MnP3O9 (space group Cc) by r²SCAN+U → site moments (Mn) 3.35 μB